Calculations on the aqueous cleavage of the Si-N bond of Si(NHSiH3)(NH2)2-NHSiH3 (a cluster model of silicon nitride) by two HF (3 further explicit waters, etchant at 1 mol/L, its parts already together, associative path) with ωB97M-V/SMD//B3LYP-D4 (remark: this method missed its lab check) yield an electronic energy of the product complex relative to the separated reactants of -211.1 kJ/mol. With r2SCAN+rVV10, we obtain for a C atom (bonded to H and 2 C, and to 2 Ru of the surface) of intact adsorbed Mo(C6H6)2 on bare Ru(0001) (coverage 0.99 per nm²) (remark: partly dissociated, with a bond stretched by over 18%; at best metastable, as a reacted form is lower) a bond length C-H of 1.11 Å, a shortest bond length C-C of 1.46 Å, a longest bond length C-C of 1.47 Å, a shortest bond length C-Ru (to the surface) of 2.34 Å, a longest bond length C-Ru (to the surface) of 2.56 Å and a height above the adsorbate-free surface's top heavy atom of 1.9 Å. Calculations on an In atom (bonded to 6 O at 2.13 to 2.35 Å) in a-In-Ga-O (cation ratio In:Ga = 3:1) (no defects, quench #6) with r2SCAN with semicore states (remark: such values missed their lab check, which had only other elements; a learned potential made the glass) yield a quadrupole coupling C_Q of ¹¹⁵In of 80 MHz. With DD-PBE0 on HSE06 geometries, we obtain for the (Ga_Zr + Vac_O) complex in monoclinic zirconia [P2₁/c, monoclinic] (charge -2, spin 1/2, on the O site with 3 Zr at a mean 2.09 Å, about C1 symmetry, nucleus: Ga with 2 O at 1.93 to 2.14 Å, part of the defect, 2.99 Å from the atom with the most spin) (remark: the isotropic part lacks core polarization) an isotropic ⁶⁹Ga hyperfine coupling a of -167 MHz and an axial ⁶⁹Ga hyperfine coupling b (A∥ = a + 2b) of 11.5 MHz. With r2SCAN-D4/SMD//B3LYP-D4, we obtain for the aqueous F⁻ etching step breaking the Si-O bond of Si(C₂H₅)(CH₃)₂-OSiH₃ (silylated oxide or low-k film cluster model) (with 3 extra explicit water molecules and 1 M etchant, via a direct route with no adduct, other than the lowest route identified) (remark: this method missed its lab check) a Gibbs energy barrier at 25 °C (largest rise from the reactants or any minimum reached first) of 91.8 kJ/mol. With optB88-vdW//rev-vdW-DF2, we obtain for I adatom on Si-precovered (7.9 per nm²), Si-terminated TaSi₂(10-12) (A = 1.53 nm²) (remark: the same calculation in rev-vdW-DF2 missed its lab check on clean surfaces; the surface itself rearranges) an adsorption energy (negative if bound) of -2.53 eV and a change in adsorption energy from the clean surface (positive if weaker) of 0.22 eV. With r2SCAN, we obtain for a Ga atom (bonded to 4 O; 2.82 Å from the defect) at an O vacancy holding two H (charge 0; as two H on metals; the missing O was bonded to 2 Ga and 1 Zn; nearest metals Ga at 1.8 Å, Ga at 2.4 Å, Zn at 2.6 Å, Ga at 3.0 Å and Ga at 3.6 Å) in a-InGaZnO (In:Ga:Zn = 1:4:1) (remark: such values missed their lab check; a learned potential made the glass; includes a lasting rearrangement of the glass) a quadrupole coupling C_Q of ⁷¹Ga of -16.2 MHz and a field-gradient asymmetry η of 0.53. With r2SCAN with semicore states, we obtain for a Zn atom (bonded to 4 O at 1.85 to 2.03 Å) in a-Ga-Zn-O (cation ratio Ga:Zn = 1:1) (no defects, quench #7) (remark: such values missed their lab check; a learned potential made the glass) a quadrupole coupling C_Q of ⁶⁷Zn of -23.5 MHz. Calculations on the aqueous cleavage of the Si-O bond of Si(C3H7)(OH)2-OSiH3 (a cluster model of a low-k film or a silane's monolayer) by water (helped by H3PO4) (3 further explicit waters, etchant at 1 mol/L, associative path) with ωB97M-V/SMD//B3LYP-D4 (remark: this method missed its lab check) yield an electronic energy of the product complex relative to the separated reactants of -31.8 kJ/mol. Calculations on orthorhombic In₄NiCa [Cmcm, orthorhombic] with HSE06 (remark: not checked against measurements) yield a product ρλ of resistivity and mean free path (constant mean free path, along a) of 12.1 ×10⁻¹⁶ Ω m², a product ρλ of resistivity and mean free path (constant mean free path, along b) of 21.6 ×10⁻¹⁶ Ω m², a product ρλ of resistivity and mean free path (constant mean free path, along c) of 16.7 ×10⁻¹⁶ Ω m² and a product ρλ of resistivity and mean free path (constant mean free path, averaged over directions) of 15.9 ×10⁻¹⁶ Ω m². Calculations on Li on Mg's site next to Sc on Mg's site in MgO [Fm-3m] (in its lowest form at each charge) with HSE06 (remark: the supercell may bias an open shell's anisotropy; not checked against measurements) yield a transition level above the valence band top at a hydrostatic volume change of +1.5% (+1/0) of 0.039 eV and a transition level above the valence band top at +2% biaxial strain in the (001) plane in the most favourable orientation (+1/0) of 0.038 eV. Calculations on the (Mg_In + N_O) complex in cubic indium oxide (lowest-energy structure taken separately for each charge) with DD-r2SCAN (remark: the supercell may bias an open shell's anisotropy; not checked against measurements) yield a slope of the formation energy with tensile biaxial strain in the (001) plane (charge +1, Fermi level at the valence band top, minimum over orientations) of -34 meV/%, a slope of the formation energy with tensile biaxial strain in the (001) plane (charge +1, Fermi level at the valence band top, maximum over orientations) of 69 meV/%, a slope of the formation energy with tensile strain under uniaxial stress along [110] (charge +1, Fermi level at the valence band top, minimum over orientations) of -17 meV/% and a slope of the formation energy with tensile strain under uniaxial stress along [110] (charge +1, Fermi level at the valence band top, maximum over orientations) of 65 meV/%. Calculations on an ordered monolayer of the amine C12H27N (R-NH2 → RNH2*, R = dodecyl) on adsorbate-free β-phase Ga₂O₃(010) (molecules packed at 4.37 per nm², 3 to a cell) with rev-vdW-DF2 (remark: not checked against measurements; the uncoated surface has a lower, rebuilt form; includes a rearrangement of the surface) yield a reaction energy per molecule (from the uncoated surface and the gas, negative if favourable) of -2.48 eV and a reaction energy per area (from the uncoated surface and the gas, negative if favourable) of -10.8 eV/nm². With TASK on r2SCAN geometries, we obtain for GaSb (F-43m) with C on 3.12% of the Ga sites (5.5×10²⁰ cm⁻³) (periodic array of neutral dopants, at the undoped r2SCAN+rVV10 lattice, no spin-orbit coupling) (remark: not checked against measurements; its carriers are neither clearly free nor bound) a shift of the valence band edge on doping (aligned at the host's cores) of -0.030 eV, a spectral weight kept by the valence band edge of 97 % and a share of the valence band edge on C of 0.6 %. With r2SCAN+rVV10, we obtain for aniline adsorbed on 4H-SiC(000-1), with one H on each top C atom (molecularly adsorbed at 1.02 per nm²) a net Bader charge on the adsorbate of 0.01 e and a vacuum level shift on adsorption of 0.27 eV. Calculations on the reaction O-Si(SiCl3)Cl2* + H2O → O-SiCl2(OH)* + SiHCl3 (co-reactant's ligand exchange; following O-H* + Si2Cl6 → O-Si(SiCl3)Cl2* + HCl; the grafted Si is bonded to one O of the surface; SiCl3 = trichlorosilyl) on hydroxylated α-cristobalite SiO₂(101) (single silanols, 4.9 OH/nm²) (simulation cell of area 1.63 nm²) with r2SCAN+rVV10 yield a zero-point correction to the adsorption energy before reaction of 0.10 eV. Calculations on polar orthorhombic (Pca21) Hf0.5Zr0.5O2 ((101) film at +1% biaxial strain, one quasi-random Hf16Zr16O64 cell, lowest unconstrained path found for polarization reversal in 32 formula units) with HSE06 on r2SCAN+rVV10 geometries (remark: not checked against measurements; its saddle is one of uniform reversal) yield a switching barrier of 54.5 meV per formula unit. With PBEsol on HSE06 geometries, we obtain for C on Al's site next to Ca on Al's site in α-Al2O3 [R-3c] (charge +1, spin 1/2, about C1 symmetry, nucleus: Ca with 6 O at 2.08 to 2.34 Å, part of the defect, 2.08 Å from the atom with the most spin) (remark: a lower, rearranged state exists; the isotropic part lacks core polarization) an isotropic ⁴³Ca hyperfine coupling a of -13.6 MHz and an axial ⁴³Ca hyperfine coupling b (A∥ = a + 2b) of -4.37 MHz. With HSE06, we obtain for Te on Si's site near the interface of pseudomorphic Si0.75Ge0.25 on Si(001) (2.1 Å into the Si0.75Ge0.25 from interface 1, at a site bonded to 4 Si) (remark: one site in one model; this method missed its lab check) an isotropic Si-29 hyperfine coupling of the atom with the most spin (charge state +1) of -30.7 MHz. With r2SCAN molecular dynamics, we obtain for the recoil ejection of MoN from the surface of initially bare Mo(110), then modified (added N: 4.8 per nm²) (kick along the outward normal to the group MoN as a whole with ligands that it shared with its neighbours, which has 10 Mo-Mo, 1 Mo-N and 2 N-Mo bonds to the surface and whose Mo lies 0.94 Å below the highest atom, 0.84 nm² cell at 0 K, one trajectory after a recoil of 10.92 eV, the departing fragment being the kicked atoms with any ligands that hung on them, less any that have broken away) a rise of the departing fragment (at 13.41 fs) of 0.57 Å, a rise of the departing fragment (at 26.62 fs) of 1.05 Å, a rise of the departing fragment (at 43.37 fs) of 1.57 Å, a rise of the departing fragment (at 59.32 fs) of 2.01 Å, a rise of the departing fragment (at 78.97 fs) of 2.56 Å and a rise of the departing fragment (at 104.23 fs) of 3.04 Å. With r2SCAN, we obtain for an N dangling bond (two Si back-bonds) carrying added F in the interface region of Si₃N₄ on polar GaN (Si₃N₄/GaN interface #1 (Ga-polar, (0001)), 2.7 Å on the amorphous Si₃N₄ side) (remark: one site in one model; the carrier is trapped on other atoms nearby; the site was built around H, so may be tight; a lower structure may be missing; not checked against measurements) a binding energy (positive if bound) relative to interstitial F 4.7 Å into the amorphous Si3N4 (Fermi level at the VBM of GaN) of -0.01 eV. Calculations on the aqueous cleavage of the Si-H bond of Si-H at a corner of a ten-atom cage cut from silicon and capped with H, as on a (111) face (a cluster model of silicon) by water (helped by H3PO4) (with 3 extra explicit water molecules and 1 M etchant, via an associative route) with ωB97M-V/SMD//B3LYP-D4 (remark: this method missed its lab check) yield a gas-phase electronic part of the Gibbs energy barrier at 25 °C of 89.7 kJ/mol, a continuum solvation part of the Gibbs energy barrier at 25 °C of 23.2 kJ/mol, a zero-point part of the Gibbs energy barrier at 25 °C of -9.9 kJ/mol, a thermal enthalpy part of the Gibbs energy barrier at 25 °C of -1.6 kJ/mol and an entropic (-TΔS) part of the Gibbs energy barrier at 25 °C of 60.4 kJ/mol. Calculations on the gas-phase oxidative addition Rh(EtCp)(CO) + CH3OH → RhH(CH3O)(EtCp)(CO) with ωB97X-D3(BJ) yield a reaction entropy at 298 K and 1 bar of -177.6 J/(mol K) and a zero-point contribution to the reaction enthalpy of 1.1 kJ/mol. With PBEsol ΔSCF on r2SCAN+rVV10 geometries, we obtain for a Cl atom (in Cl3Zr; bonded to Zr, and to Ti of the surface; one of 3 alike) of the adsorbed product of the step ZrCl4 → ZrCl3* + Cl* on bare TiN(100) (coverage 0.86 per nm²) (remark: not checked against measurements; the product may have lower forms) a core-level Cl 2p3/2 binding-energy shift (relative to Cl bonded to Zr in gaseous ZrCl4, after adding the adsorbate-free surface's work function) of -3.58 eV. With LDA, we obtain for polar orthorhombic (Pca21) HfO₂ with Mg on 6.25% of the cation sites and compensating vacancies on 3.12% of the O sites (lattice-matched to the polar phase's (111) plane under -2% biaxial strain, own minimum-energy orientation, cation disorder from a single Hf₃₀Mg₂O₆₂ SQS) (remark: not checked against measurements) an energy relative to the polar Pca21 film of 0.0 meV per formula unit. Calculations on the gas-phase silylation Ir(Me-amd)(CO)2 + Si2H6 → Ir(SiH3)(CO)2 + SiH3N(C(CH3)(NCH3))(CH3) (Me-amd: N,N'-dimethylacetamidinate) with ωB97X-D3(BJ) yield a Ir-Si distance (new bond in the first product) of 2.30 Å, a Ir-Si Mayer bond order (new bond in the first product) of 1.12, a Hirshfeld charge on the Ir in the first product of -0.03 e, a Si-N distance (new bond in the second product) of 1.76 Å, a Si-N Mayer bond order (new bond in the second product) of 1.14 and a Hirshfeld charge on the Si in the second product of 0.32 e. Calculations on a bilayer of PtSSe (Se-Pt-S from the bottom) on PtS2 in AbC CaB stacking (sites lettered from the bottom, anions in capitals, strained to a common lattice) with rev-vdW-DF2 (remark: not checked against measurements; sensitive to the choice of valence shells) yield an energy relative to AbC AbC stacking of 108.49 meV per unit cell and an interlayer spacing between the facing atomic planes of 3.667 Å. With LDA on rescaled PBEsol geometries, we obtain for the (320) surface plane of tungsten disilicide ((110) vicinal, C11b, non-reconstructed) (remark: not checked against measurements) a work function of 4.72 eV. Calculations on a surface Al atom (bonded to 6 Ru and 3 Al, and to C of the adsorbate; 0.1 Å below the adsorbate-free surface's top heavy atom) beside intact adsorbed phenol on bare, unpassivated (110) RuAl (surface coverage 1.00 nm⁻²) with r2SCAN on r2SCAN+rVV10 geometries yield a Bader charge of Al (ground state) of 1.95 e and a Bader charge of Al (with the core hole, counting its charge) of 0.60 e. Calculations on the gas-phase dissociative ionization e⁻ + PtCpMe3 → PtCpMe2 + CH3⁺ + 2 e⁻ with r2SCAN-D4//ωB97X-D3(BJ) (remark: not checked against measurements) yield a thermochemical threshold energy at 0 K of 12.21 eV. With rev-vdW-DF2, we obtain for the reaction Ni(CH3CH(CH3)NCHCHNC(CH3)CH3)* → Ni* + CH3CH(CH3)NCHCHNC(CH3)CH3* on Ni/Si-terminated NiSi(010) (axes b < a < c) (remark: this method missed its lab check; only an estimate, as no saddle converged) an activation barrier from the adsorbed reactant of 1.09 eV. With r2SCAN, we obtain for an Irᵢ center in cubic gallium arsenide (lowest-energy structure taken separately for each charge) a relaxation volume (charge 0) of 18.6 Å³, a slope of the formation energy with tensile biaxial strain in the (001) plane (charge 0, minimum over orientations) of -118 meV/%, a slope of the formation energy with tensile biaxial strain in the (001) plane (charge 0, maximum over orientations) of -53 meV/%, a slope of the formation energy with tensile strain under uniaxial stress along [110] (charge 0, minimum over orientations) of -75 meV/% and a slope of the formation energy with tensile strain under uniaxial stress along [110] (charge 0, maximum over orientations) of -8 meV/%.